Calculated properties

Within LC-ωPBE-D3(BJ)/SMD//B3LYP-D4, neutral Si–O bond hydrolysis in SiH(GeH3)2–OH (SiGe cluster model) in water (3 additional explicit water molecules, pure water, associative mechanism) (remark: this method missed its lab check) is found to have a Gibbs energy change ΔG for forming the prereaction complex from the separated reactants at 25 °C of 11.0 kJ/mol, a ΔG(INT) vs. separated reactants (adduct, 25 °C) of 96.3 kJ/mol and a ΔG(separated reactants → product complex) at 25 °C of 10.4 kJ/mol. Within DD-r²SCAN, substitutional Nb in diamond-cubic germanium (No. 227) (ground-state configuration in each charge state) is found to have a relaxation volume ΔV_rel of the 0 charge state of 9.9 Å^3, a min. slope of formation energy vs. (001) biaxial tensile strain across orientational variants of the defect, charge 0 of -72 meV/%, a (dE_f/dε_∥)_max over orientations, (001) biaxial strain, tension positive, q = 0 of -34 meV/%, a rate of change of the formation energy with uniaxial-stress tensile strain along [110], q = 0, lowest value over orientations of -36 meV/% and a rate of change of the formation energy with uniaxial-stress tensile strain along [110], q = 0, highest value over orientations of -17 meV/%. gaseous RuH2(CO)2 (name: dicarbonyldihydridoruthenium) was studied in G0W0@ωB97X-D3(BJ)//ωB97X-D3(BJ) (remark: not checked against measurements), where its binding energy of occupied level 7, counted from the highest, with levels of like energy grouped equals 16.2 eV, its binding energy of occupied level 8, counted from the highest, with levels of like energy grouped equals 18.8 eV, its binding energy of occupied level 9, counted from the highest, with levels of like energy grouped equals 19.1 eV and its binding energy of occupied level 10, counted from the highest, with levels of like energy grouped equals 34.8 eV. the reaction of adsorbed Si2H6 with adsorbed iodine to form adsorbed SiH3SiH2 and adsorbed HI on Mo/Si-terminated tetragonal MoSi2(110) was studied in RPBE//rev-vdW-DF2 (remark: not checked against measurements; an adsorbate has partly split), where its Δ_rE for separately adsorbed species equals 0.95 eV. Within transition-state theory on PBEsol with r²SCAN+rVV10's prefactor, a single Nb atom adsorbed on Pt(100) (remark: the same calculation in r2SCAN+rVV10 missed its lab check on barriers; the adatom is metastable, as it's lower once it enters or rearranges the surface) is found to have a Γ_hop per path in the easiest direction at 25 °C of 4.5e-19 s⁻¹, a Γ_hop per path in the easiest direction at 100 °C of 7.3e-13 s⁻¹, a Γ_hop per path in the easiest direction at 250 °C of 8.6e-06 s⁻¹ and a Γ_hop per path in the easiest direction at 400 °C of 0.071 s⁻¹. An O vacancy holding one H (charge 0; with one electron trapped on metals) in amorphous In-Ga-Zn oxide (In:Ga:Zn = 5:1:3) was studied in LAK on r²SCAN geometries (remark: not checked against measurements; a learned potential made the glass; such forms are almost never the stable ones; most sites may ionize in a larger cell; some sites aren't minima in HSE06; some sites ionize in HSE06), where its second-moment width √M_2 of the whole EPR spectrum from In, Ga and H hyperfine couplings (mean value for 5 sites) equals 300.2 mT, its narrowest overall EPR linewidth (standard deviation) from In, Ga and H hyperfine interactions across 5 sites equals 62.5 mT, its SD of the complete ESR hyperfine pattern from In, Ga and H (maximum of 5 sites) equals 575.4 mT and its SD (1σ) of the rms width of the whole EPR hyperfine pattern (In, Ga and H nuclei, 5 sites) equals 191.3 mT. Within PBEsol, the band of the skeletal bend at C bonded to Mo and O (mixed with the skeletal bend at Mo bonded to five C and four Cu; the highest in wavenumber of 3 such; 3 modes per cell) at the reacting site after the step Mo(CO)6 → Mo(CO)5* + CO* on uncovered (111) face of copper (0.9 nm² supercell) (remark: such values missed their lab check in r2SCAN+rVV10; the product may have lower forms) is found to have a harmonic band position averaged over modes with intensities as weights of 574 1/cm. a bilayer of ZrSSe (S-Zr-Se from the bottom) in AbC BcA stacking (sites lettered from the bottom, anions in capitals) was studied in HSE06-D3(BJ) on r²SCAN+rVV10 geometries (remark: not checked against measurements), where its electrostatic potential difference (vacuum above minus vacuum below) equals -146.9 mV. An unsupported 1.75-nm-thick nanosheet with (100) faces, made of cobalt monosilicide (No. 198) (32-atomic-layer slab, both sides Co/Si-terminated and cleaved 0.87 Å above the next Co/Si plane, top side covered by an ordered O overlayer (5.2 atoms nm⁻²), at 300 K, current parallel to the more conductive in-plane <100> axis, atomic-sphere projection) was studied in r2SCAN (remark: magnetic here, unlike the bulk, perhaps spuriously), where its G_layer/G_total (ballistic, layer 6 from the top, Si) equals 0.3 %, its G_layer/G_total (ballistic, layer 7 from the top, Si) equals 0.3 %, its G_layer/G_total (ballistic, layer 8 from the top, Co) equals 6.1 %, its G_layer/G_total (ballistic, layer 9 from the top, Co) equals 5.3 %, its G_layer/G_total (ballistic, layer 10 from the top, Si) equals 0.3 % and its G_layer/G_total (ballistic, layer 11 from the top, Si) equals 0.3 %. Within binary-encounter-Bethe (BEB) theory on G0W0 levels//ωB97X-D3(BJ), gaseous VCp (name: (cyclopentadienyl)vanadium) (remark: not checked against measurements) is found to have a maximum total electron ionization cross section σ_max of 16.6 Å² and an electron energy at the ionization cross section maximum of 68 eV. rutile GeO2 (P42/mnm) doped with Mo on 6.25% of the Ge sites (2.2×10²¹ cm⁻³) (without spin-orbit coupling, periodic arrangement of neutral dopant atoms, undoped bulk r2SCAN cell dimensions) was studied in LAK on r²SCAN geometries (remark: not checked against measurements), where its mean energy of the lowest minority-spin Mo d level in the conduction band above the valence band edge equals 3.88 eV, its lower edge of the lowest minority-spin Mo d band in the conduction band relative to the VBM equals 3.72 eV, its E_top(lowest minority-spin Mo d, CB) − E_VBM equals 3.98 eV, its occupation of the lowest minority-spin Mo d level in the conduction band equals 0.0 % and its share on Mo of the lowest minority-spin Mo d level in the conduction band equals 80 %. Within PBE0-D3(BJ)/SMD//B3LYP-D4, the cleavage of the Si-N bond in Si(NH2)3-NHSiH3 (Si3N4 cluster model) by aqueous HF in the presence of H3PO4 (microsolvated by 3 additional H2O, c(preassociated etchant) = 1 mol/L, competing associative path, not the lowest path found) (remark: this method missed its lab check; the vibrations don't confirm a saddle; ωB97M-V's Si-N barriers are far below those from measured etch rates) is found to have a Gibbs free energy barrier at 25 °C (largest rise from the reactants or any preceding minimum) of 45.8 kJ/mol. Within HSE06, the As-C pair (As_Ga–C_As) in zinc-blende gallium arsenide (ground-state configuration in each charge state) is found to have a hydrostatic strain-induced shift in formation energy for charge state q = 0 at ΔV/V = -1.5% of -149 meV, a hydrostatic strain-induced shift in formation energy for charge state q = 0 at ΔV/V = +1.5% of 142 meV, a formation energy relative to the unstrained crystal at -2% biaxial strain in the (001) plane, most stable orientation, defect charge 0 of -245 meV, a formation energy relative to the unstrained crystal at +2% biaxial strain in the (001) plane, most stable orientation, defect charge 0 of 201 meV, a change in defect formation energy at -1% strain under uniaxial stress along [110] for charge state 0, most favorable orientation of -63 meV and a change in defect formation energy at +1% strain under uniaxial stress along [110] for charge state 0, most favorable orientation of 49 meV. The Ca-vacancy pair (Ca_Ga–v_Ga) in beta-gallium(III) oxide (4-fold O-coordinated Ga site (mean distance 1.84 Å) and 6-fold O-coordinated Ga site (mean distance 2.00 Å), total magnetic moment 0 μB for q = -2 and 1 μB for q = -3, metastable configuration for q = -2) was studied in HSE06 (remark: one charge is never the lowest (negative U); may be a broken-symmetry spin state; the pair isn't bound at some charges; an unsure charge correction; the carrier's state changes on the way, so the curve is extrapolated; the carrier changes its orbital on the way; such barriers missed their lab check, and real ones can be far lower), where its Marcus electron-capture barrier, q = -2 equals 0.36 eV. The Be-N pair (Be_Si–N_C) in 4H-silicon carbide (4H polytype, charge 0, spin 1/2, on the hexagonal site of C and the hexagonal site of Si, about Cs symmetry, nucleus: Si with 4 C at 1.86 to 1.91 Å, 1.86 Å from the atom with the most spin, mean of 2 alike) was studied in HSE06 (remark: the isotropic part lacks core polarization), where its ²⁹Si isotropic hf coupling (A_xx + A_yy + A_zz)/3 equals 25.5 MHz and its b(²⁹Si) (A∥ = a + 2b) equals -1.24 MHz. Within r²SCAN + a Boltzmann size-effect model, YCoSi2 (yttrium cobalt silicide) (No. 63) ((111) single crystal, in-plane transport perpendicular to [10-1], fully diffuse surface scattering (p = 0)) (remark: not checked against measurements; its bulk resistivity comes from a calculation that missed its lab check) is found to have a ρ(295 K) of a square wire, w = h = 5 nm of 158 μΩ·cm, a ρ(295 K) of a square wire, w = h = 10 nm of 113 μΩ·cm and a ρ(295 K) of a square wire, w = h = 20 nm of 91.8 μΩ·cm. rutile GeO2 (P42/mnm) doped with Sn on 4.17% of the Ge sites (1.5×10²¹ cm⁻³) (without spin-orbit coupling, periodic arrangement of neutral dopant atoms, undoped bulk r2SCAN cell dimensions) was studied in r2SCAN (remark: not checked against measurements), where its number of free charge carriers in the host bands per impurity atom equals 0.00. the reaction SiH3CH3* → CH3* + SiH3* on Si-terminated PtSi(011) (axes b < a < c) precovered with 15.8 Si per nm² (1.58 nm² surface supercell) was studied in harmonic transition-state theory on optB88-vdW//rev-vdW-DF2 (remark: the same calculation in rev-vdW-DF2 missed its lab check on clean surfaces' barriers; the surface itself rearranges; the layer rearranges into a lower form than its reference; the search may have missed a lower arrangement of the layer), where its log10 of the reverse rate constant in s⁻¹ at 300 °C, per site at unit coverages equals -16.8. An N atom (in C6H18N3Sn; bonded to 2 C and Sn, and to Si of the surface; N-C 1.49 Å, N-Sn 2.30 Å, N-surface Si 1.89 Å) of reacted Sn(NMe2)4 (split into C6H18N3Sn (on Ni and Si) and C2H6N (on Si)) on bare, unpassivated NiSi(010) (space group No. 62, Pnma setting, b shortest) (adsorption density 0.44 nm⁻²) was studied in PBEsol ΔSCF on r²SCAN+rVV10 geometries (remark: its lab check passed, but had no case like this; the thin slab distorts; the surface is metastable, as it has a lower form; other products may be lower), where its N 1s core-level binding energy relative to E_F (calibrated against one experimental peak) equals 399.55 eV. Within r²SCAN ΔSCF on r²SCAN+rVV10 geometries, a Mo atom (in C4H13MoN2O; bonded to 2 N and O, and to O of the surface) of the adsorbed product of the step O-Mo(NMe2)3* + H2O → O-Mo(NMe2)2(OH)* + HNMe2 (earlier: Mo(NMe2)4 binds at O-H and loses NMe2 as HNMe2) on α-cristobalite SiO2(101) with 4.9 single silanols per nm² (coverage 0.61 per nm²) (remark: not checked against measurements; not fully relaxed in its magnetic state; the product may have lower forms; less sure for a transition metal in a compound) is found to have a core-level Mo 3d5/2 binding-energy shift (relative to Mo bonded to 4 N in gaseous Mo(NMe2)4) of 1.58 eV, an initial-state part of the Mo 3d5/2 shift (relative to Mo bonded to 4 N in gaseous Mo(NMe2)4) of 1.91 eV and a final-state (screening) part of the Mo 3d5/2 shift (relative to Mo bonded to 4 N in gaseous Mo(NMe2)4) of -0.33 eV. Within RPBE//rev-vdW-DF2, *H2O → *OH + *H on CH2CHCH2*-precovered Ru(0001), 2.9 CH2CHCH2* nm⁻² (1.02 nm² surface supercell) (remark: any barrier to entering the layer is left out) is found to have an apparent activation barrier, referenced to the gas-phase reactant of 0.83 eV. Within HSE06, Cu on Ge's site in rutile GeO2 (P42/mnm) (charge +1, spin 2, about C2v symmetry, nucleus: O with 3 Ge at 1.89 to 1.90 Å, 3.43 Å from the atom with the most spin, mean of 4 alike) is found to have a principal component of A(¹⁷O) with the smallest absolute value of 0.59 MHz, an oxygen-17 hyperfine interaction tensor eigenvalue with the middle absolute value of 0.83 MHz, a ¹⁷O principal hyperfine coupling constant (largest in magnitude) of -3.54 MHz and a core spin-polarisation contribution to A_iso(¹⁷O) of 1.11 MHz. Within optB88-vdW on rev-vdW-DF2 geometries, an ordered monolayer of the carboxylic acid C7H5F9O2 (R-COOH → RCOO* + ½ H2, R = 1H,1H,2H,2H-perfluorohexyl) on bare Au(111) (2.29 molecules per nm², 1 per cell) (remark: this kind of calculation missed its lab check; such changes were mostly too negative; noisy by about 0.05 eV; without the herringbone reconstruction) is found to have a work function shift ΔΦ on coating of 0.62 eV. 2H-phase WS2 (P63/mmc) with 4.17% Hf-for-W substitution (dopant concentration 7.7×10²⁰ cm⁻³) (ordered uncharged dopants in a bulk layered crystal, r2SCAN+rVV10-optimized lattice of the undoped material, spin-orbit effects ignored) was studied in TASK on r²SCAN+rVV10 geometries (remark: not checked against measurements; its carriers just fill a band of the ordered array, and might be free in a random alloy), where its valence-band shift ΔE_v relative to the undoped crystal, aligned at the host cores equals 0.160 eV, its fraction of spectral weight preserved at the valence band edge equals 87 %, its Hf character at the top of the valence band equals 3.2 %, its ΔE_C on doping (host-core aligned) equals 0.044 eV, its Bloch character retained by the conduction band edge equals 94 % and its percentage contribution of hafnium to the conduction band minimum (CBM) equals 0.3 %. An O atom (neighbours Ga at 1.96 Å (which has 5 O), In at 2.03 Å (4 O), In at 2.16 Å (5 O); 2.79 Å from the defect) at an O vacancy holding one H (charge +1; as H on metal; the missing O was bonded to 1 In and 2 Ga; nearest metals Ga at 1.9 Å, Ga at 1.9 Å, In at 2.4 Å, In at 3.4 Å and Ga at 3.5 Å) in a-InGaO (In:Ga = 1:1) was studied in HSE06 ΔSCF on r²SCAN geometries (remark: not checked against measurements; a learned potential made the glass; without the cell's charged background, about 0.2 eV higher per unit of positive charge), where its O 1s binding energy relative to the average for oxygen in the defect-free film equals 0.15 eV. Within PBEsol ΔSCF on r²SCAN geometries, the P-S pair (P_N–S_N) in wurtzite gallium nitride (No. 186) (charge +1, atom: P with 4 Ga at 2.18 to 2.21 Å, part of the defect) (remark: such values missed their lab check, which had only other elements) is found to have a P 2p binding energy minus that of phosphorus substituting for gallium in charge state +2 of -5.29 eV. an adatom of F on free-standing puckered monolayer SnSe was studied in r²SCAN+rVV10 (remark: such values missed their lab check), where its trap level E_t − E_v (-1/+1) equals 0.33 eV, its trap depth E_c − E_t (-1/+1) equals 1.06 eV and its CTL (+1/-1) w.r.t. vacuum equals -4.32 eV. Within DD-PBE0 on HSE06 geometries, Cu replacing Y in cubic yttria (charge 0, spin 1, on the Y site with 6 O at a mean 2.28 Å, about S6 symmetry, nucleus: Cu with 6 O at 2.13 Å, part of the defect and with the most spin) (remark: transition-metal guests' couplings missed their lab check; the orbital term is left out, and may be large) is found to have a dipolar ⁶³Cu hyperfine coupling A_dip (A∥ = A_iso + 2A_dip) of -23.7 MHz. Within PBEsol, a single Pt adatom at a close-packed step of Rh(100) (remark: the same calculation in r2SCAN+rVV10 missed its lab check on barriers) is found to have an upper-terrace diffusion barrier (hopping) of 1.094 eV, an energy barrier for hops parallel to the step, at its lower edge of 0.710 eV, an E_hop for descent over the step (from the upper edge) of 1.308 eV, a Schwoebel barrier for hopping over the step edge (descent saddle less terrace saddle) of 0.234 eV, a downhill exchange barrier at the step, from the upper edge of 1.299 eV and an Ehrlich–Schwoebel barrier for exchange (step-descent saddle energy minus terrace saddle energy) of 0.225 eV. Within RPBE on rescaled rev-vdW-DF2 geometries, Ag substituting for one Sc atom at a depth of 4.8 Å in Sc-terminated ScSi(010) (axes labelled so that c < a < b) (remark: the same calculation in rev-vdW-DF2 missed its lab check on pure metals) is found to have a ΔE_sub (Ag from Ag(s), Sc to Sc(s)) of 2.40 eV. Within RPBE on r²SCAN geometries, vacancy-assisted Li migration in tantalum nitride (No. 189) (substituting for Ta, as a complex with a vacant Ta site) (remark: not checked against measurements; may not be converged with the cell's size; a structure wasn't relaxed in its final electronic state) is found to have an impurity–vacancy binding energy (positive if attractive) of -0.48 eV. Within r2SCAN, an O atom (bonded to 2 In and 1 Ga; 2.62 Å from the defect) at an O vacancy holding two H (charge 0; as two H on metals; the missing O was bonded to 4 In; nearest metals In at 2.1 Å, In at 2.2 Å, In at 2.5 Å, In at 2.5 Å and Ga at 3.6 Å) in amorphous mixed oxide of indium, gallium and zinc in the atomic proportions 3:1:2 (remark: such values missed their lab check; a learned potential made the glass) is found to have a C_Q (e²qQ/h) of ¹⁷O of 5.13 MHz and an EFG asymmetry parameter η of 0.46.